Calculated properties

Compound & Space group & Case & Theory & Remark & Result & expt. \\
\hline
rock-salt lanthanum monoselenide & - & Va_La^{0} defect, La-rich case, periodic cell with 32 atoms & PET-MAD-S 1.6 (machine-learned potential) & - & defect formation enthalpy ΔH_f 1.95 eV & - \\
Au3Pt & #12 & (0 1 0) facet, film thickness 7.1 Å & RPBE & - & density of states within about 0.2 eV of the Fermi energy 0.390 states/eV per atom & - \\
BaMg2PbSb & #25 & - & PET-OMat-S (machine-learned potential) & - & elastic Debye temperature θ_D 177.6 K & - \\
Pt3S2Se4 & #156 & Va_S^{0} defect (site 1 of 2), 36-atom supercell & LDA & - & density of states within about 0.4 eV of the Fermi energy 0.257 states/eV per atom & - \\
TiNbAl6 & P4/mmm & Sn substituting for Al (next to 8 Al and 4 Nb), 1 in 24 & r2SCAN & - & lattice constant a 3.843 angstrom; c 8.616 angstrom; avg. dopant–NN distance (12 neighbors) 2.887 angstrom; ΔV/V (per-atom volumes) 1.488 % & - \\
matlockite-type SrFCl & P4/nmm & (100) surface, 6.2 Å film & r2SCAN+D3(BJ)-ATM+SOC & - & valence band maximum below the vacuum level 7.31 eV & - \\
alpha-quartz germania & #154 & - & PBE0@PBE & - & calculated electronic band gap 6.07 eV & band gap = 6.6 eV (hexagonal, quartz type) \\
Sn2GeSi & R3m & - & PBEsol & - & lattice constant a 4.281 angstrom; c 20.96 angstrom & - \\
Cd2Te3Zn & #119 & (1 0 0) facet, film thickness 9.1 Å & PBE+D3(BJ) & doubtful: it includes the strain energy of another functional's geometry & surface formation energy 0.41 J/m² & - \\
CCrS & #31 & (1 0 0) facet, film thickness 5.8 Å & PBEsol & doubtful: the cells may differ in a second way, such as a distortion that only some of them made, so their differences needn't come from the stated change & surface formation energy 0.69 J/m² & - \\
CrH2 & Fm-3m & Zr substituting for Cr, 1 in 8 & AM05 & not the ground state; doubtful: it includes the strain energy of another functional's geometry & substitution energy -1.49 eV & - \\
Te (tellurium) & - & (0001) surface slab, ~12 Å thick & HSE03 & - & electron affinity χ 5.02 eV & - \\
Fe2Ni3 & - & (001) film, about 13 Å thick ({110} on the underlying cubic axes) & PBEsol & - & density of states within about 0.2 eV of the Fermi energy 0.983 states/eV per atom; spin polarisation near the Fermi level -67.53 %; highest spin magnetic moment among all atomic sites 2.730 μB & - \\
Se4SnTa & #12 & 2D sheet, 1 layer thick & r2SCAN+rVV10 & - & work function Φ 5.51 eV & - \\
Ge2S3Sn & #156 & Va_Ge^{0} defect (site 2 of 2), relative to the pure elements, supercell of 24 atoms & rev-vdW-DF2 & doubtful: it includes the strain energy of another functional's geometry & defect formation enthalpy ΔH_f 0.49 eV & - \\
Fe3Ni2 & C2/m & - & LDA & - & density of states within about 0.2 eV of the Fermi energy 1.002 states/eV per atom; spin polarisation near the Fermi level -62.62 %; highest spin magnetic moment among all atomic sites 2.645 μB & Fe0.6Ni0.4 (alloy, Fm-3m): ordered moment = 2.44 μB (polycrystal, for Fe, 298 K, disordered, neutron scattering) \\
As2BaSrZn & #156 & - & LDA & doubtful: it includes the strain energy of another functional's geometry & ΔE_f -0.88 eV atom⁻¹ & - \\
AsGaInSb & #156 & Al_In defect (next to 1 As and 3 Sb), substituted fraction x = 1/8 & PBE & - & density of states within about 0.4 eV of the Fermi energy 0.070 states/eV per atom & - \\
wurtzite beryllium selenide & - & (11-20) facet, film thickness 11.0 Å & LDA & - & calculated smallest valence-to-conduction band gap at the same k-point 2.996 eV & bulk BeSe (zincblende, F-43m): smallest direct gap = 5.5 eV (direct gap at zone centre) \\
Al3InB2N6 & P1 & - & PBEsol & - & mean atomic volume 9.3 Å³ per atom & - \\
Pb4Se4SnTe & #160 & - & SevenNet-0 (machine-learned potential) & - & ΔE_f -0.52 eV atom⁻¹ & - \\
La3LuO6 & #8 & (0 1 0) facet, film thickness 7.7 Å & r2SCAN+D3(BJ) & - & valence band maximum below the vacuum level 4.22 eV & - \\
Cd3SSe2 & #119 & (1 0 0) facet, film thickness 4.3 Å & revPBE & - & calculated smallest valence-to-conduction band gap at the same k-point 2.194 eV & - \\
GeS & R3m & neutral Ge vacancy, 32-atom cell, Ge-rich & PBEsol & doubtful & defect formation enthalpy ΔH_f 0.56 eV & - \\